DFT results

Ti4W8Au3 (space group #139) by DFT (r2SCAN) → formation energy from the elements -0.20 eV per atom
CuNiTeSe3O10 (space group #1) by r2SCAN+U+rVV10 → formation energy from the elements -0.94 eV per atom